Computed values

Within MS2, NiAg in R-3m (+1.5% uniaxial strain along [0001], other dimensions held) is found to have an average Fermi velocity of 3.202 10⁵ m/s.
ZrTiSi2 in Cmmm was studied in DFT-LDA (remark: doubtful), where its average Fermi velocity equals 3.596 10⁵ m/s.
AuAlO2 in P4/mmm was studied in r2SCAN meta-GGA, where its average Fermi velocity equals 2.194 10⁵ m/s.
LiC in P6₃/mmc was studied in GGA-PBEsol, where its average Fermi velocity equals 4.543 10⁵ m/s and its total energy with respect to the Immm structure equals 2073 meV/atom.
Within GGA-PBEsol, SnAsGe2 in Pmm2 (at 8 GPa) is found to have an average Fermi velocity of 9.829 10⁵ m/s.
InN in P-6m2 was studied in GGA-PBE, where its average Fermi velocity equals 4.010 10⁵ m/s and its relative energy vs. the wurtzite polymorph equals 581.8 meV/atom.
TiMoN₂ in P-3m1 was studied in TPSS, where its average Fermi velocity equals 3.628 10⁵ m/s.
Within GGA-PBEsol, IrCo₂Al in Immm (under uniaxial strain of -1% in the [100] direction) is found to have an average Fermi velocity of 2.309 10⁵ m/s, an electron spin polarization in an energy window around E_F of -50.93 %, a maximum local spin moment of 1.527 Bohr magnetons, an E_strain of 0.775 meV/atom and a σ (uniaxial, tension positive) of -2.254 GPa.
L12 TiPd₃ in Pm-3m was studied in r2SCAN meta-GGA, where its average Fermi velocity equals 2.738 10⁵ m/s.
VFe₂Sn in Fm-3m was studied in GGA-PBE (remark: not the ground state; doubtful), where its average Fermi velocity equals 1.477 10⁵ m/s, its electron spin polarization in an energy window around E_F equals 63.78 % and its maximum local spin moment equals 0.711 Bohr magnetons.
SmGd in P6₃/mmc was studied in GGA-PBEsol (remark: doubtful), where its average Fermi velocity equals 0.633 10⁵ m/s.
SnSb in P4/mmm (-0.75% uniaxial strain along [110]) was studied in GGA-PBEsol (remark: doubtful), where its average Fermi velocity equals 11.42 10⁵ m/s.
Within AM05, hcp Hf (remark: doubtful) is found to have an average Fermi velocity of 3.559 10⁵ m/s.
ErTlSeTe in R3m was studied in GGA-PBE, where its average Fermi velocity equals 0.826 10⁵ m/s and its maximum local spin moment equals 2.611 Bohr magnetons.
Within r2SCAN meta-GGA, NiPt in P-6m2 (cell parameters taken from NiAg) (remark: doubtful) is found to have an average Fermi velocity of 2.845 10⁵ m/s.
InSn₃ in Fm-3m was studied in PW91 (remark: doubtful), where its average Fermi velocity equals 10.71 10⁵ m/s.
ZnSiSb₂ in P4/mmm (cell parameters taken from ZnSiBi₂) was studied in r2SCAN meta-GGA (remark: doubtful), where its average Fermi velocity equals 9.328 10⁵ m/s.
Within GGA-PBEsol, TiLi in P4/nmm (remark: doubtful) is found to have an average Fermi velocity of 2.543 10⁵ m/s.
Within DFT-LDA, PdAgCuIn in P3m1 (remark: doubtful) is found to have an average Fermi velocity of 7.447 10⁵ m/s.
Within GGA-PBE, Lu in P6₃/mmc (at 4 gigapascals) (remark: doubtful) is found to have an average Fermi velocity of 3.145 10⁵ m/s.
Within DFT-LDA, In₂Bi in P6/mmm is found to have an average Fermi velocity of 9.110 10⁵ m/s.
Within PBE+D3(BJ), ZrSeTe in R3m is found to have an average Fermi velocity of 2.204 10⁵ m/s.
AlPN₂ in P-6m2 was studied in revPBE (remark: doubtful), where its average Fermi velocity equals 4.829 10⁵ m/s.
ordered In₀.₅Ga₀.₅Te in P4/mmm was studied in GGA-PBEsol (remark: doubtful), where its average Fermi velocity equals 7.989 10⁵ m/s.